Computed values

thermal ALD of Pt on Pt(111) using Pt(CH$_2$CHCH$_2$)$_2$ and CH$_3$CH$_2$OH, doses: 10 Pa for 2 s then 100 Pa for 10 s, with 5 s purges | a mean-field microkinetic model on RPBE//rev-vdW-DF2 (worse than guessing on published processes) (remark: this model missed its lab check; the precursor already loosens a ligand as it lands; the model has no sink for the precursor's carbon, so any that stays limits growth; no growth of Pt, with solid C favoured; that may be false, as this functional puts deposition too far uphill) | net growth per cycle of platinum at a deposition temperature of 100 °C: 0.00 atoms/nm²